Computed values

H on hfac-precovered Ir(211) (2.2 hfac nm⁻²), 1.82 nm² cell, hfac: hexafluoroacetylacetonate by RPBE//rev-vdW-DF2 (remark: the same calculation in rev-vdW-DF2 missed its lab check on clean surfaces) -> E_f [reference species: H₂(g)] -0.39 eV
c-C(CH₃)(O)CHCHCHCH/Rh(100) by RPBE//rev-vdW-DF2 (remark: the same calculation in rev-vdW-DF2 missed its lab check) -> formation energy taking CH₄(g), H₂O(g) and H₂(g) as reference states 7.18 eV